| Crystal | Symmetry | Method | Energy of formation [eV/atom] |
|---|---|---|---|
| Al2NP | Pmc2_1, No. 26 | DFT (r2SCAN) | -1.01 |
| FeCoB2 | Amm2, No. 38 | DFT-PBEsol | -0.45 |
| MgCsH3 | R-3m, No. 166 | DFT-PBEsol | -0.29 |
| HfMoVN3 | Imm2 | DFT (r2SCAN) | -1.14 |